Task: estimate the DFT-r2SCAN result for an In atom (bonded to 6 O; 3.54 Å from the defect) at interstitial H (charge -1; as a hydroxyl; nearest metals Zn at 2.4 Å, Ga at 2.6 Å, In at 2.6 Å, In at 2.9 Å and Zn at 3.2 Å) in amorphous InGaZnO4 (a-InGaZnO4) (remark: such values missed their lab check, which had only other elements; a learned potential made the glass; it may ionize in a larger cell; metals trap two of the electrons, and in HSE06 such forms are almost never as stable as charge +1; includes a lasting rearrangement of the glass).
Answer: quadrupole coupling C_Q of ¹¹⁵In -155 MHz and field-gradient asymmetry η 0.37